Simulation summary

At the r²SCAN+rVV10 level, CaCO3 (10-14)/rhombohedral Al2O3 (11-23) shows a work of separation W_sep of 1.61 J m⁻², a minimum interfacial distance of 1.76 Å and an interface dipole potential of 1.13 eV. At the r²SCAN+rVV10 level, Cmc21 Bi2GeO5(110) on Cmcm TlI(111) shows a work of separation W_sep of 0.486 J m⁻², a minimum interfacial distance of 2.65 Å and an interface dipole potential of -0.818 eV. According to r²SCAN+rVV10, KH (100)/Sb2S3 (100) has a work of separation W_sep of 0.282 J m⁻², a minimum interfacial distance of 1.88 Å and an interface dipole potential of -1.46 eV. At the r²SCAN+rVV10 level, BeSe (110)/orthorhombic perovskite BaTiO3 (100), lattice match 2 shows a work of separation W_sep of 0.665 J m⁻², a minimum interfacial distance of 1.52 Å and an interface dipole potential of 1.01 eV. According to r²SCAN+rVV10, InBr (111)/hexagonal MoTe2 (0001) has a work of separation W_sep of 0.329 J m⁻², a minimum interfacial distance of 3.42 Å and an interface dipole potential of 0.0336 eV. According to r²SCAN+rVV10, KZnF3 (100)/KMgF3 (100) has a work of separation W_sep of 1.38 J m⁻², a minimum interfacial distance of 1.98 Å and an interface dipole potential of -1.05 eV. According to r²SCAN+rVV10, Fm-3m Au(111) on Fddd Ag2SeO4(001) (remark: this method failed a lab check: work of separation) has a work of separation W_sep of 1.05 J m⁻². At the r²SCAN+rVV10 level, Pnma Co2Si(001) on P63mc AlN(11-20) (remark: this method failed a lab check: work of separation) shows a work of separation W_sep of 2.18 J m⁻². According to r²SCAN+rVV10, Im-3m Nb(110) on Pm-3m ScPt(110) has a work of separation W_sep of 3.67 J m⁻², a minimum interfacial distance of 2.80 Å and a ΔΦ (Nb relative to ScPt) of 1.04 eV. According to r²SCAN+rVV10, Au (100)/hexagonal NbN (10-10) has a work of separation W_sep of 1.77 J m⁻², a minimum interfacial distance of 2.22 Å and a ΔΦ (Au relative to NbN) of -0.503 eV. At the r²SCAN+rVV10 level, Sb (0001)/BaAg5 (0001) shows a work of separation W_sep of 0.999 J m⁻², a minimum interfacial distance of 2.74 Å and a ΔΦ (Sb relative to BaAg5) of 0.295 eV. At the r²SCAN+rVV10 level, Y2Ti2O7 (110)/Cu2SiS3 (010) shows a work of separation W_sep of 0.990 J m⁻², a minimum interfacial distance of 1.62 Å and an interface dipole potential of -1.80 eV. According to r²SCAN+rVV10, CoAl(110) on LiCl(110) (rock salt structure) (remark: this method failed a lab check: a work of adhesion's change between two substrates) has a work of separation W_sep of 0.520 J m⁻², a min(W_sep, 2γ_metal) of 0.517 J m⁻² and an equilibrium wetting angle θ_eq of 144 degrees. At the r²SCAN+rVV10 level, Ti3InN (100)/Ta2C (01-11), lattice match 2 shows a work of separation W_sep of 4.32 J m⁻², a minimum interfacial distance of 2.10 Å and a ΔΦ (Ti3InN relative to Ta2C) of -0.883 eV. According to r²SCAN+rVV10, F-43m ZnSe(110) on P213 ZrOS(110) has a work of separation W_sep of 1.10 J m⁻², a minimum interfacial distance of 2.32 Å and an interface dipole potential of 0.412 eV. At the r²SCAN+rVV10 level, LuS (100)/FeS2 (100) (remark: this method failed a lab check: work of separation) shows a work of separation W_sep of 1.86 J m⁻².